LDA on r²SCAN+rVV10 geometries predicts that a freestanding (110)-oriented tetragonal HfO2 (P42/nmc) thin film with a thickness of 6 cation layers (Miller indices referred to a 3.6 × 3.6 × 5.2 Å cell, 2 NH3 adsorbed per 26 Å² surface cell on each side) (remark: not checked against measurements; the film left that phase as it relaxed, and what it became depends on the search; the phase may yet survive in DFT) has a slab energy in excess of the bulk crystal and free NH3 at 0 K, divided by the total area of both surfaces of 0.033 J m⁻² and an E − E_ref (ref.: bulk monoclinic P21/c with isolated NH3 at 0 K) of 123.6 meV per cation.
r²SCAN+rVV10 predicts that a freestanding (001)-oriented tetragonal Hf0.5Zr0.5O2 (P42/nmc) thin film with a thickness of 6 cation layers (indexed on a 3.6 × 3.6 × 5.2 Å cell, Hf and Zr in alternate planes, in-plane lattice relaxed, with areas as cut, bare) (remark: not checked against measurements; the film left that phase as it relaxed, and what it became depends on the search) has a surface excess energy per unit area relative to the parent crystal, averaged over both sides of 1.228 J m⁻², a ΔE_tot w.r.t. the bulk P21/c phase of 421.9 meV per cation and an abs(E_vac(top face) − E_vac(bottom face)) of 0.00 eV.
r²SCAN+rVV10 predicts that a freestanding (001)-oriented tetragonal ZrO2 (P42/nmc) thin film with a thickness of 6 cation layers (indexed with a = 3.6 Å, b = 3.6 Å, c = 5.2 Å, 1 × (O → 2 F) per 26 Å² surface cell on each side) (remark: not checked against measurements; the film left that phase as it relaxed, and what it became depends on the search) has an area-normalized excess energy ΔE/2A (average of both faces, relative to the crystal and free HF and H2O at 0 K) of -0.025 J m⁻², a formation energy relative to bulk monoclinic P21/c and gas-phase HF and H2O at 0 K of 54.1 meV per cation, a formation energy of the F-substituted slab from the clean slab and HF with loss of H2O, per O replaced by 2 F (negative if favourable) of -2.700 eV and an abs(E_vac(top face) − E_vac(bottom face)) of 0.00 eV.